Task: estimate the r2SCAN result for table salt in Fm-3m, #225 (under uniaxial tension along [110], all other stress components relaxed).
Answer: bond distance r_Na–Cl (bond with the largest elongation, ε_tensile = 12.5%) 2.933 angstrom, bond distance r_Na–Cl (bond with the largest elongation, ε_tensile = 15%) 2.967 angstrom, bond distance r_Na–Cl (bond with the largest elongation, ε_tensile = 17.5%) 3.002 angstrom, bond distance r_Na–Cl (bond with the largest elongation, ε_tensile = 18.1%) 3.011 angstrom, bond distance r_Na–Cl (bond with the largest elongation, ε_tensile = 18.8%) 3.020 angstrom and bond distance r_Na–Cl (bond with the largest elongation, ε_tensile = 20%) 3.040 angstrom